Calculated properties

At the r2SCAN level, AuTi$_{3}$S$_{6}$ (R$\bar{3}$) shows a d$_{NN}$(Ti–S) of 2.42 Å and a d$_{NN}$(Au–S) of 2.63 Å.
According to r2SCAN, BaMgAu$_{4}$Zn$_{2}$ (R$\bar{3}$m) has a d$_{NN}$(Mg–Au) of 2.67 Å, a d$_{NN}$(Au–Zn) of 2.71 Å and a d$_{NN}$(Ba–Au) of 3.36 Å.
At the r2SCAN+rVV10 level, CdSnGeBr$_{6}$ (P$\bar{3}$1c) shows a d$_{NN}$(Cd–Br) of 2.77 Å, a d$_{NN}$(Ge–Br) of 2.79 Å and a d$_{NN}$(Sn–Br) of 2.97 Å.
According to r2SCAN, Ni8Pt6Cu (P-1) has a d$_{NN}$(Ni–Pt) of 2.54 Å and a d$_{NN}$(Pt–Cu) of 2.59 Å.
According to r2SCAN, MgTiPd$_{14}$ (P4/mmm) has a d$_{NN}$(Ti–Pd) of 2.72 Å, a closest Pd–Pd contact distance of 2.74 Å and a d$_{NN}$(Mg–Pd) of 2.75 Å.
According to r2SCAN, NbIrSi (P2$_{1}$/m) has a d$_{NN}$(Ir–Si) of 2.38 Å and a d$_{NN}$(Nb–Si) of 2.64 Å.
At the r2SCAN level, Pd$_{3}$Au$_{2}$Bi (P$\bar{3}$m1) shows a d$_{NN}$(Pd–Au) of 2.76 Å and a d$_{NN}$(Pd–Bi) of 2.82 Å.
According to r2SCAN+U, Ca$_{2}$MnTaO$_{6}$ (P$\bar{1}$) has a d$_{NN}$(Mn–O) of 1.90 Å, a d$_{NN}$(Ta–O) of 1.96 Å and a d$_{NN}$(Ca–O) of 2.34 Å.